First-principles data

Within HSE06 with spin–orbit coupling, the In$_{0.25}$Al$_{0.6875}$Ga$_{0.0625}$N/In$_{0.1875}$Al$_{0.5}$Ga$_{0.3125}$N interface, pseudomorphic on GaN(10$\bar{1}$0) is found to have a theoretical energy gap of In$_{0.25}$Al$_{0.6875}$Ga$_{0.0625}$N of 3.551 eV and a theoretical energy gap of In$_{0.1875}$Al$_{0.5}$Ga$_{0.3125}$N of 3.407 eV.